Relaxed structures from a DFT study of Ir at the coincidence interface of Cu(111) with β-Si3N4(0001)

They can include metastable forms and reference structures, such as a clean host or a free molecule. Learned potentials proposed many of the starting structures, and made any amorphous part.

A periodic cell (Cu59IrN32Si24), relaxed in r2SCAN with the first 23 atoms held:
116
Lattice="7.5849 0 0 -3.7924 6.5687 0 0 0 25.8632" pbc="T T T"
N 2.398 0.211 22.353
N 6.218 1.977 22.353
Si 0.215 2.674 22.405
N 0.006 4.386 22.438
N 2.779 4.402 22.353
Si -1.581 5.061 22.405
Si 1.384 5.423 22.405
Si 2.376 1.151 23.797
Si 5.415 1.488 23.797
N 1.024 2.183 23.835
N 3.799 2.197 23.798
Si 3.604 3.951 23.797
N -2.411 4.607 23.835
N 1.406 6.37 23.835
Cu 0.073 2.855 25.473
Cu -1.353 5.094 25.473
Cu 1.299 5.21 25.473
Cu 3.699 0.677 25.832
Cu 5.165 2.87 25.832
Cu 2.532 3.043 25.832
Cu 1.276 0.68 25.851
Cu 6.373 0.77 25.851
Cu 3.747 5.14 25.851
Cu -0.006 4.384 1.673
Cu 1.253 2.209 1.945
Cu -0.004 0.006 2.007
Cu -1.229 2.212 1.968
Cu 3.787 2.195 1.985
Cu -2.523 4.381 1.95
Cu 2.484 4.412 1.964
Cu -1.274 6.527 1.962
Cu 1.248 6.564 1.95
Cu -0.018 1.473 4.028
Cu 2.498 1.454 4.009
Cu 5.046 1.465 4.015
Cu -1.271 3.668 3.984
Cu 1.221 3.664 3.977
Cu 3.766 3.666 4.014
Cu -2.545 5.84 4.03
Cu -0.021 5.827 3.983
Cu 2.499 5.847 4.025
Cu 1.216 0.735 6.089
Cu 3.758 0.734 6.059
Cu 6.289 0.738 6.087
Cu -0.037 2.932 6.075
Cu 2.484 2.925 6.054
Cu 5.024 2.933 6.064
Cu -1.296 5.115 6.074
Cu 1.223 5.112 6.069
Cu 3.757 5.122 6.076
Cu 2.473 0.021 8.132
Cu 5.005 0.017 8.114
Cu 1.211 2.192 8.132
Cu 3.748 2.198 8.114
Cu 6.272 2.203 8.148
Cu -0.05 4.386 8.134
Cu 2.491 4.37 8.123
Cu 5.008 4.397 8.126
Cu 7.526 0.004 8.174
Cu 2.487 1.504 10.206
Cu 4.979 1.493 10.221
Cu 1.175 3.646 10.182
Cu 3.771 3.637 10.212
Cu -1.321 3.684 10.17
Cu -0.082 5.841 10.156
Cu -2.54 5.867 10.215
Cu -0.051 1.515 10.25
Ir 2.437 5.825 10.278
Cu 3.782 0.64 12.24
Cu 1.196 0.882 12.243
Cu 2.424 3.002 12.237
Cu 3.983 5.109 12.245
Cu 6.241 0.642 12.288
Cu 5.14 2.973 12.263
N 0.011 4.396 13.496
N 2.438 0.163 13.644
Si 0.294 2.671 13.617
Si -1.63 5.016 13.613
Si 1.378 5.482 13.61
N 6.258 2.042 13.66
N 2.726 4.394 13.653
N 3.809 2.196 14.992
Si 2.429 1.149 15.072
Si 5.405 1.53 15.08
N 1.042 2.184 15.121
Si 3.586 3.915 15.076
N -2.412 4.603 15.123
N 1.412 6.379 15.113
N 2.405 0.227 16.549
N 0.012 4.388 16.522
N 6.215 1.97 16.554
Si 0.212 2.672 16.558
N 2.797 4.396 16.552
Si -1.572 5.074 16.557
Si 1.399 5.416 16.554
Si 2.418 1.168 18.002
Si 5.389 1.511 18.003
N 1.015 2.182 18.014
N 3.804 2.198 17.99
Si 3.605 3.914 18.003
N -2.401 4.622 18.014
N 1.418 6.358 18.011
N 2.395 0.225 19.458
N 6.214 1.964 19.459
Si 0.21 2.672 19.471
N 0.009 4.386 19.471
N 2.797 4.403 19.458
Si -1.575 5.071 19.471
Si 1.394 5.417 19.469
Si 2.41 1.17 20.909
Si 5.384 1.506 20.909
N 1.012 2.186 20.925
N 3.8 2.197 20.931
Si 3.605 3.914 20.909
N -2.4 4.618 20.924
N 1.411 6.356 20.924

A periodic cell (Cu59IrN32Si24), relaxed in r2SCAN with the first 23 atoms held:
116
Lattice="7.5849 0 0 -3.7924 6.5687 0 0 0 25.8632" pbc="T T T"
N 2.398 0.211 22.353
N 6.218 1.977 22.353
Si 0.215 2.674 22.405
N 0.006 4.386 22.438
N 2.779 4.402 22.353
Si -1.581 5.061 22.405
Si 1.384 5.423 22.405
Si 2.376 1.151 23.797
Si 5.415 1.488 23.797
N 1.024 2.183 23.835
N 3.799 2.197 23.798
Si 3.604 3.951 23.797
N -2.411 4.607 23.835
N 1.406 6.37 23.835
Cu 0.073 2.855 25.473
Cu -1.353 5.094 25.473
Cu 1.299 5.21 25.473
Cu 3.699 0.677 25.832
Cu 5.165 2.87 25.832
Cu 2.532 3.043 25.832
Cu 1.276 0.68 25.851
Cu 6.373 0.77 25.851
Cu 3.747 5.14 25.851
Cu 0.007 4.387 1.671
Cu 1.267 2.211 1.946
Cu -2.509 4.384 1.943
Cu 1.261 6.567 1.949
Cu 0.005 0.008 2.003
Cu -1.215 2.216 1.962
Cu 3.799 2.199 1.979
Cu 2.495 4.415 1.959
Cu -1.263 6.527 1.961
Cu 0.008 1.477 4.019
Cu 2.528 1.456 4
Cu 5.069 1.469 4.01
Cu -1.244 3.674 3.972
Cu 1.249 3.669 3.975
Cu 3.793 3.67 4
Cu -2.52 5.84 4.021
Cu 0.005 5.829 3.979
Cu 2.524 5.848 4.022
Cu 2.528 2.925 6.036
Cu 5.061 2.941 6.05
Cu 1.267 0.74 6.067
Cu 3.795 0.735 6.061
Cu 6.326 0.74 6.069
Cu -0.002 2.94 6.062
Cu -1.259 5.118 6.073
Cu 1.259 5.121 6.066
Cu 3.798 5.122 6.065
Cu 0.006 0.007 8.122
Cu 5.064 0.019 8.122
Cu 1.264 2.199 8.096
Cu 3.792 2.203 8.111
Cu 6.308 2.205 8.118
Cu -2.539 4.4 8.127
Cu -0.004 4.4 8.136
Cu 2.537 4.377 8.096
Cu 2.525 0.018 8.151
Cu 1.239 3.656 10.14
Cu 2.53 5.779 10.148
Cu -0.009 1.496 10.153
Cu 2.505 1.511 10.188
Cu 5.014 1.482 10.191
Cu 3.801 3.648 10.2
Cu -1.266 3.693 10.161
Cu -2.507 5.864 10.229
Cu 0.026 5.858 10.197
Ir 6.19 0.623 12.205
Cu 3.661 0.772 12.244
Cu 1.144 0.925 12.247
Cu 2.427 3.024 12.229
Cu 3.926 5.145 12.245
Cu 5.144 3.043 12.265
N 0.032 4.441 13.461
N 2.385 0.175 13.643
Si 0.276 2.706 13.619
Si -1.62 5.022 13.607
Si 1.431 5.543 13.592
N 6.219 2.098 13.686
N 2.712 4.367 13.663
N 3.78 2.192 15.009
Si 2.395 1.151 15.073
Si 5.371 1.532 15.104
N 1.014 2.194 15.117
Si 3.579 3.91 15.081
N -2.414 4.598 15.115
N 1.406 6.385 15.133
N 2.379 0.229 16.549
N 0.001 4.394 16.523
N 6.196 1.982 16.565
Si 0.194 2.679 16.561
N 2.791 4.397 16.555
Si -1.585 5.076 16.555
Si 1.392 5.418 16.559
Si 2.405 1.169 18.002
Si 5.377 1.512 18.013
N 1.004 2.185 18.013
N 3.793 2.197 17.997
Si 3.597 3.913 18.005
N -2.408 4.62 18.014
N 1.411 6.359 18.018
N 2.386 0.225 19.457
N 6.208 1.966 19.464
Si 0.203 2.674 19.473
N 0.003 4.388 19.473
N 2.792 4.402 19.461
Si -1.581 5.071 19.471
Si 1.389 5.417 19.473
Si 2.407 1.17 20.909
Si 5.381 1.506 20.912
N 1.009 2.186 20.925
N 3.797 2.196 20.933
Si 3.603 3.914 20.91
N -2.403 4.617 20.926
N 1.408 6.356 20.927

A periodic cell (Cu59IrN32Si24), relaxed in r2SCAN with the first 23 atoms held:
116
Lattice="7.5849 0 0 -3.7924 6.5687 0 0 0 25.8632" pbc="T T T"
N 2.398 0.211 22.353
N 6.218 1.977 22.353
Si 0.215 2.674 22.405
N 0.006 4.386 22.438
N 2.779 4.402 22.353
Si -1.581 5.061 22.405
Si 1.384 5.423 22.405
Si 2.376 1.151 23.797
Si 5.415 1.488 23.797
N 1.024 2.183 23.835
N 3.799 2.197 23.798
Si 3.604 3.951 23.797
N -2.411 4.607 23.835
N 1.406 6.37 23.835
Cu 0.073 2.855 25.473
Cu -1.353 5.094 25.473
Cu 1.299 5.21 25.473
Cu 3.699 0.677 25.832
Cu 5.165 2.87 25.832
Cu 2.532 3.043 25.832
Cu 1.276 0.68 25.851
Cu 6.373 0.77 25.851
Cu 3.747 5.14 25.851
Cu 0.006 4.391 1.671
Cu 5.052 0.004 1.948
Cu 1.265 2.216 1.946
Cu -2.512 4.388 1.945
Cu 0.006 0.013 2.007
Cu -1.215 2.22 1.961
Cu 3.799 2.204 1.982
Cu 2.496 4.42 1.962
Cu -1.264 6.533 1.964
Cu 0.004 1.489 4.023
Cu 2.523 1.472 4.005
Cu 5.07 1.482 4.011
Cu -1.25 3.68 3.972
Cu 1.246 3.68 3.974
Cu 3.788 3.68 4.01
Cu 0.004 5.839 3.979
Cu -2.525 5.851 4.026
Cu 2.521 5.862 4.027
Cu 3.793 0.751 6.049
Cu 1.252 0.757 6.071
Cu 6.321 0.76 6.084
Cu -0.007 2.956 6.064
Cu 2.516 2.951 6.054
Cu 5.054 2.953 6.062
Cu -1.264 5.131 6.061
Cu 1.257 5.134 6.071
Cu 3.788 5.142 6.081
Cu 2.512 0.028 8.107
Cu 5.064 0.038 8.124
Cu -1.27 2.223 8.14
Cu 1.24 2.226 8.102
Cu 3.795 2.224 8.103
Cu -2.539 4.425 8.126
Cu -0.005 4.417 8.125
Cu 2.533 4.425 8.143
Cu -0.01 0.035 8.163
Cu 0.008 5.87 10.144
Cu -0.03 1.534 10.242
Ir 2.532 1.549 10.209
Cu 5.07 1.503 10.211
Cu -1.259 3.719 10.166
Cu 1.232 3.731 10.163
Cu 3.836 3.72 10.21
Cu -2.512 5.882 10.248
Cu 2.515 5.868 10.239
Cu 2.466 3.014 12.249
Cu 3.804 0.606 12.251
Cu 6.249 0.626 12.252
Cu 1.182 0.879 12.287
Cu 5.157 3.001 12.251
Cu 3.938 5.13 12.258
N 0.011 4.382 13.489
Si 0.275 2.662 13.636
Si -1.63 4.993 13.619
Si 1.367 5.497 13.609
N 2.43 0.139 13.661
N 6.24 2.048 13.656
N 2.707 4.39 13.659
N 3.795 2.188 14.992
Si 2.421 1.134 15.079
Si 5.394 1.526 15.078
N 1.033 2.171 15.126
Si 3.573 3.906 15.079
N -2.422 4.589 15.126
N 1.407 6.376 15.122
N 0.005 4.382 16.52
N 2.396 0.218 16.556
N 6.205 1.967 16.553
Si 0.203 2.667 16.562
N 2.788 4.39 16.555
Si -1.581 5.066 16.559
Si 1.392 5.412 16.557
Si 2.411 1.163 18.005
Si 5.382 1.507 18.004
N 1.009 2.178 18.016
N 3.797 2.193 17.991
Si 3.599 3.908 18.005
N -2.406 4.615 18.016
N 1.413 6.354 18.014
N 2.39 0.221 19.46
N 6.21 1.962 19.459
Si 0.205 2.67 19.473
N 0.005 4.384 19.471
N 2.793 4.399 19.46
Si -1.579 5.068 19.473
Si 1.39 5.414 19.472
Si 2.408 1.169 20.91
Si 5.382 1.505 20.91
N 1.01 2.184 20.925
N 3.798 2.195 20.93
Si 3.604 3.912 20.91
N -2.402 4.615 20.926
N 1.409 6.355 20.925

A periodic cell (Cu59IrN32Si24), relaxed in r2SCAN with the first 23 atoms held:
116
Lattice="7.5849 0 0 -3.7924 6.5687 0 0 0 25.8632" pbc="T T T"
N 2.398 0.211 22.353
N 6.218 1.977 22.353
Si 0.215 2.674 22.405
N 0.006 4.386 22.438
N 2.779 4.402 22.353
Si -1.581 5.061 22.405
Si 1.384 5.423 22.405
Si 2.376 1.151 23.797
Si 5.415 1.488 23.797
N 1.024 2.183 23.835
N 3.799 2.197 23.798
Si 3.604 3.951 23.797
N -2.411 4.607 23.835
N 1.406 6.37 23.835
Cu 0.073 2.855 25.473
Cu -1.353 5.094 25.473
Cu 1.299 5.21 25.473
Cu 3.699 0.677 25.832
Cu 5.165 2.87 25.832
Cu 2.532 3.043 25.832
Cu 1.276 0.68 25.851
Cu 6.373 0.77 25.851
Cu 3.747 5.14 25.851
Cu 0.003 4.377 1.672
Cu 1.266 2.197 1.949
Cu -2.511 4.372 1.949
Cu 1.259 6.554 1.947
Cu -1.22 2.204 1.969
Cu 3.795 2.186 1.983
Cu 2.497 4.404 1.966
Cu -1.266 6.516 1.959
Cu -3.79 6.568 2.004
Cu 2.52 1.437 4.011
Cu 5.062 1.447 4.017
Cu 0.001 1.454 4.028
Cu 1.242 3.648 3.974
Cu 3.785 3.648 4.012
Cu -1.254 3.651 3.981
Cu -2.529 5.823 4.026
Cu -0.003 5.809 3.975
Cu 2.519 5.831 4.027
Cu 1.25 0.716 6.085
Cu 3.784 0.707 6.066
Cu 6.314 0.712 6.087
Cu -0.012 2.909 6.063
Cu 2.513 2.905 6.053
Cu 5.05 2.911 6.063
Cu -1.273 5.093 6.065
Cu 1.25 5.096 6.061
Cu 3.781 5.094 6.083
Cu 1.251 2.151 8.111
Cu 3.784 2.164 8.12
Cu 6.298 2.157 8.138
Cu -0.028 4.368 8.098
Cu 2.525 4.361 8.136
Cu 5.037 4.361 8.134
Cu -1.284 6.551 8.14
Cu 1.258 6.551 8.137
Cu 3.776 6.539 8.158
Cu -0.048 1.407 10.227
Cu 2.544 1.419 10.215
Cu 5.024 1.426 10.214
Cu -1.292 3.631 10.173
Ir 1.22 3.591 10.187
Cu 3.814 3.61 10.232
Cu -2.518 5.814 10.239
Cu -0.015 5.803 10.172
Cu 2.509 5.795 10.261
Cu 3.797 0.624 12.248
Cu 1.186 0.871 12.242
Cu 6.252 0.606 12.255
Cu 2.449 2.983 12.286
Cu 5.155 2.966 12.255
Cu 3.952 5.111 12.255
N 0 4.406 13.508
N 2.427 0.175 13.643
Si 0.286 2.683 13.617
Si -1.636 5.025 13.611
Si 1.361 5.501 13.622
N 6.261 2.042 13.652
N 2.714 4.413 13.665
N 3.805 2.209 14.985
Si 2.426 1.159 15.072
Si 5.404 1.54 15.075
N 1.04 2.195 15.119
Si 3.581 3.928 15.081
N -2.417 4.613 15.121
N 1.406 6.392 15.125
N 2.402 0.235 16.548
N 0.01 4.396 16.523
N 6.211 1.98 16.552
Si 0.209 2.681 16.557
N 2.793 4.404 16.556
Si -1.575 5.082 16.556
Si 1.395 5.426 16.559
Si 2.415 1.174 18.002
Si 5.387 1.518 18.003
N 1.012 2.188 18.013
N 3.802 2.204 17.988
Si 3.604 3.92 18.005
N -2.402 4.628 18.012
N 1.417 6.365 18.016
N 2.394 0.229 19.457
N 6.213 1.969 19.459
Si 0.208 2.676 19.471
N 0.008 4.391 19.471
N 2.796 4.407 19.459
Si -1.576 5.075 19.471
Si 1.393 5.421 19.471
Si 2.41 1.172 20.91
Si 5.384 1.509 20.909
N 1.011 2.187 20.925
N 3.8 2.199 20.93
Si 3.605 3.916 20.909
N -2.401 4.62 20.923
N 1.411 6.358 20.926

A periodic cell (Cu59IrN32Si24), relaxed in r2SCAN with the first 23 atoms held:
116
Lattice="7.5849 0 0 -3.7924 6.5687 0 0 0 25.8632" pbc="T T T"
N 2.398 0.211 22.353
N 6.218 1.977 22.353
Si 0.215 2.674 22.405
N 0.006 4.386 22.438
N 2.779 4.402 22.353
Si -1.581 5.061 22.405
Si 1.384 5.423 22.405
Si 2.376 1.151 23.797
Si 5.415 1.488 23.797
N 1.024 2.183 23.835
N 3.799 2.197 23.798
Si 3.604 3.951 23.797
N -2.411 4.607 23.835
N 1.406 6.37 23.835
Cu 0.073 2.855 25.473
Cu -1.353 5.094 25.473
Cu 1.299 5.21 25.473
Cu 3.699 0.677 25.832
Cu 5.165 2.87 25.832
Cu 2.532 3.043 25.832
Cu 1.276 0.68 25.851
Cu 6.373 0.77 25.851
Cu 3.747 5.14 25.851
Cu 0.005 4.368 1.673
Cu 1.259 6.546 1.946
Cu -1.219 2.195 1.967
Cu 1.266 2.19 1.951
Cu 3.794 2.177 1.983
Cu -2.514 4.364 1.952
Cu 2.496 4.395 1.967
Cu -1.266 6.507 1.956
Cu 3.796 6.56 2.008
Cu 0.003 1.442 4.033
Cu 2.521 1.421 4.01
Cu 5.065 1.433 4.014
Cu -1.25 3.633 3.978
Cu 1.245 3.632 3.981
Cu 3.788 3.631 4.011
Cu -2.525 5.809 4.028
Cu 0.001 5.792 3.974
Cu 2.519 5.815 4.027
Cu 1.252 0.692 6.083
Cu 3.788 0.68 6.057
Cu 6.316 0.689 6.086
Cu -0.009 2.888 6.081
Cu 2.515 2.882 6.053
Cu 5.056 2.885 6.064
Cu -1.264 5.06 6.062
Cu 1.251 5.068 6.07
Cu 3.786 5.074 6.073
Cu 1.251 2.139 8.128
Cu 3.779 2.131 8.107
Cu -0.011 4.328 8.15
Cu 2.521 4.334 8.128
Cu 5.041 4.327 8.121
Cu -1.283 6.508 8.116
Cu 1.256 6.517 8.134
Cu 6.309 2.129 8.157
Cu 3.775 6.517 8.156
Cu 2.51 1.362 10.154
Cu 5.027 1.392 10.208
Cu -1.282 3.594 10.188
Cu 1.228 3.603 10.178
Cu 3.795 3.569 10.177
Cu -2.54 5.752 10.194
Cu -0.011 5.769 10.177
Cu 2.499 5.769 10.234
Cu -0.003 1.417 10.251
Cu 1.192 0.595 12.225
Cu 6.252 0.567 12.235
Ir 2.34 2.832 12.224
Cu 3.921 4.986 12.231
Cu 3.786 0.639 12.256
Cu 5.11 2.871 12.278
N -0.04 4.425 13.527
N 6.334 2.013 13.622
Si 0.355 2.726 13.603
N 2.659 4.385 13.649
Si -1.661 5.039 13.63
Si 1.315 5.518 13.612
N 2.456 0.165 13.691
N 3.832 2.212 14.989
Si 2.437 1.175 15.086
Si 5.444 1.546 15.053
N 1.055 2.211 15.134
Si 3.564 3.919 15.083
N -2.447 4.627 15.126
N 1.423 6.398 15.117
N 6.22 1.986 16.548
N 0.001 4.407 16.52
N 2.406 0.243 16.556
Si 0.215 2.691 16.56
N 2.781 4.403 16.556
Si -1.584 5.092 16.556
Si 1.39 5.435 16.554
Si 2.415 1.181 18.007
Si 5.389 1.525 17.996
N 1.015 2.197 18.019
N 3.803 2.21 17.988
Si 3.599 3.924 18.003
N -2.408 4.636 18.012
N 1.418 6.372 18.013
N 2.393 0.233 19.459
N 6.212 1.973 19.457
Si 0.207 2.681 19.473
N 0.006 4.396 19.471
N 2.794 4.41 19.46
Si -1.578 5.08 19.47
Si 1.391 5.426 19.469
Si 2.409 1.174 20.911
Si 5.383 1.511 20.907
N 1.01 2.19 20.926
N 3.799 2.201 20.931
Si 3.605 3.918 20.908
N -2.401 4.622 20.924
N 1.411 6.361 20.926

A periodic cell (Cu60IrN32Si24), relaxed in r2SCAN with the first 23 atoms held:
117
Lattice="7.5849 0 0 -3.7924 6.5687 0 0 0 25.8632" pbc="T T T"
N 2.398 0.211 22.353
N 6.218 1.977 22.353
Si 0.215 2.674 22.405
N 0.006 4.386 22.438
N 2.779 4.402 22.353
Si -1.581 5.061 22.405
Si 1.384 5.423 22.405
Si 2.376 1.151 23.797
Si 5.415 1.488 23.797
N 1.024 2.183 23.835
N 3.799 2.197 23.798
Si 3.604 3.951 23.797
N -2.411 4.607 23.835
N 1.406 6.37 23.835
Cu 0.073 2.855 25.473
Cu -1.353 5.094 25.473
Cu 1.299 5.21 25.473
Cu 3.699 0.677 25.832
Cu 5.165 2.87 25.832
Cu 2.532 3.043 25.832
Cu 1.276 0.68 25.851
Cu 6.373 0.77 25.851
Cu 3.747 5.14 25.851
Cu 0.006 4.386 1.661
Cu -1.212 2.217 1.941
Cu 1.267 2.21 1.923
Cu -2.508 4.381 1.923
Cu 2.494 4.417 1.939
Cu -1.263 6.524 1.94
Cu 1.259 6.566 1.925
Cu 0.006 0.007 1.986
Cu 3.799 2.197 1.965
Cu -1.245 3.671 3.937
Cu 1.25 3.666 3.935
Cu 0.005 5.828 3.938
Cu 0.006 1.477 3.977
Cu 2.526 1.459 3.97
Cu 5.071 1.468 3.972
Cu 3.79 3.668 3.97
Cu -2.521 5.84 3.977
Cu 2.522 5.847 3.977
Cu 1.253 0.736 6.006
Cu 3.797 0.739 6.005
Cu 6.33 0.732 6.009
Cu 0 2.929 5.999
Cu 2.528 2.927 6.003
Cu 5.057 2.932 6.004
Cu -1.264 5.121 5.998
Cu 1.266 5.118 5.999
Cu 3.796 5.131 6.007
Cu 2.498 0.036 8.034
Cu 5.079 0.019 8.039
Cu 1.257 2.176 8.034
Cu 6.311 2.167 8.04
Cu -0.005 4.391 7.997
Cu 2.56 4.4 8.036
Cu 5.035 4.41 8.035
Cu -0.004 0.011 8.111
Cu 3.791 2.199 8.079
Cu -1.3 3.629 9.958
Cu 1.304 3.654 9.951
Cu -0.027 5.899 9.955
Cu -0.028 1.488 10.195
Cu 2.516 1.509 10.161
Cu 5.022 1.453 10.166
Cu 3.82 3.65 10.162
Cu 2.516 5.824 10.197
Cu -2.514 5.865 10.194
Ir 0.006 4.395 11.887
Cu 3.74 0.549 12.175
Cu 6.237 0.607 12.218
Cu 1.185 0.879 12.217
Cu 5.254 2.995 12.177
Cu 2.381 3.07 12.175
Cu 3.946 5.122 12.219
N 2.369 0.22 13.673
N 6.219 1.96 13.673
Si 0.213 2.647 13.694
N 2.791 4.419 13.675
Si -1.615 5.077 13.692
Si 1.408 5.443 13.694
N 0.002 4.39 13.977
N 3.795 2.198 15.048
Si 2.415 1.163 15.113
Si 5.382 1.523 15.114
Si 3.588 3.911 15.114
N 1.023 2.17 15.158
N -2.43 4.613 15.158
N 1.415 6.383 15.158
N 2.405 0.222 16.577
N 6.203 1.983 16.578
Si 0.202 2.674 16.595
N 0.004 4.388 16.601
N 2.779 4.391 16.578
Si -1.58 5.073 16.594
Si 1.388 5.418 16.595
Si 2.416 1.164 18.025
Si 5.382 1.519 18.025
N 1.012 2.174 18.037
N 3.796 2.198 18.016
Si 3.592 3.911 18.025
N -2.417 4.621 18.038
N 1.417 6.367 18.038
N 2.394 0.22 19.474
N 6.211 1.972 19.474
Si 0.207 2.674 19.488
N 0.005 4.387 19.492
N 2.786 4.401 19.474
Si -1.58 5.068 19.487
Si 1.387 5.419 19.488
Si 2.411 1.17 20.917
Si 5.381 1.509 20.917
N 1.013 2.184 20.933
N 3.798 2.197 20.938
Si 3.602 3.912 20.917
N -2.405 4.615 20.933
N 1.408 6.361 20.934

A slab (Cu59IrN32Si24), relaxed in r2SCAN with the first 23 atoms held:
116
Lattice="7.5849 0 0 -3.7924 6.5687 0 0 0 37.65" pbc="T T F"
N 2.398 0.211 15.464
N 6.218 1.977 15.464
Si 0.215 2.674 15.516
N 0.006 4.386 15.549
N 2.779 4.402 15.464
Si -1.581 5.061 15.516
Si 1.384 5.423 15.516
Si 2.376 1.151 16.909
Si 5.415 1.488 16.909
N 1.024 2.183 16.947
N 3.798 2.197 16.91
Si 3.604 3.951 16.909
N -2.411 4.607 16.947
N 1.406 6.37 16.947
Cu 0.073 2.856 18.585
Cu -1.353 5.094 18.585
Cu 1.298 5.21 18.585
Cu 3.698 0.677 18.944
Cu 5.165 2.87 18.944
Cu 2.532 3.043 18.944
Cu 1.276 0.68 18.962
Cu 6.373 0.77 18.962
Cu 3.747 5.14 18.962
N 0.006 4.386 6.497
N 2.366 0.26 6.713
N 6.191 1.925 6.713
N 2.837 4.405 6.713
Si -0.025 2.71 6.967
Si 1.473 5.197 6.967
Si -1.43 5.251 6.967
Si 2.403 1.184 8.116
Si 5.373 1.495 8.116
Si 3.619 3.911 8.116
N 3.798 2.196 8.157
N 1.031 2.269 8.218
N -2.34 4.557 8.218
N 1.327 6.332 8.218
N 2.35 0.248 9.641
N 6.21 1.916 9.641
N 0.006 4.386 9.645
N 2.835 4.425 9.641
Si 0.184 2.659 9.695
Si -1.579 5.095 9.695
Si 1.413 5.404 9.695
Si 2.412 1.17 11.101
Si 5.38 1.509 11.101
N 1.013 2.193 11.132
N 3.798 2.196 11.111
Si 3.603 3.91 11.101
N -2.397 4.611 11.132
N 1.402 6.355 11.132
N 2.387 0.226 12.563
N 6.211 1.96 12.563
Si 0.203 2.672 12.588
N 0.006 4.386 12.589
N 2.797 4.404 12.563
Si -1.577 5.072 12.588
Si 1.392 5.414 12.588
Si 2.409 1.169 14.017
Si 5.383 1.508 14.017
N 1.01 2.185 14.038
N 3.798 2.196 14.043
Si 3.603 3.913 14.017
N -2.403 4.617 14.038
N 1.41 6.357 14.038
Cu 0 4.385 20.651
Cu -1.219 2.213 20.94
Cu 1.261 2.21 20.926
Cu -2.518 4.381 20.926
Cu 2.49 4.415 20.94
Cu -1.27 6.524 20.941
Cu 1.254 6.566 20.929
Cu 0.001 0.007 20.983
Cu 3.794 2.196 20.958
Cu -0.007 1.475 23.007
Cu 2.515 1.458 22.984
Cu 5.06 1.469 22.99
Cu -1.259 3.666 22.957
Cu 1.236 3.668 22.956
Cu 3.774 3.667 22.989
Cu -2.536 5.839 23.009
Cu -0.008 5.827 22.962
Cu 2.513 5.848 23.01
Cu 3.783 0.732 25.034
Cu 2.502 2.931 25.034
Cu 5.039 2.936 25.037
Cu 1.24 0.739 25.059
Cu 6.307 0.737 25.069
Cu -0.016 2.937 25.05
Cu -1.277 5.111 25.05
Cu 1.242 5.119 25.056
Cu 3.778 5.123 25.071
Cu 5.038 0.009 27.124
Cu 1.229 2.207 27.097
Cu 3.775 2.202 27.085
Cu 6.298 2.203 27.102
Cu -0.017 4.391 27.129
Cu 2.504 4.395 27.115
Cu 5.035 4.39 27.113
Cu -1.286 6.565 27.089
Cu 7.556 0.008 27.151
Cu -0.057 1.509 29.206
Ir 2.482 1.457 29.192
Cu 5.072 1.469 29.16
Cu -1.27 3.672 29.176
Cu 1.22 3.687 29.209
Cu 3.783 3.694 29.161
Cu -2.538 5.805 29.206
Cu -0.013 5.817 29.205
Cu 2.478 5.834 29.212
Cu 5.045 2.937 31.147
Cu 1.212 0.728 31.208
Cu 6.305 0.732 31.184
Cu 3.822 0.79 31.199
Cu 2.577 2.946 31.201
Cu 3.766 5.132 31.183
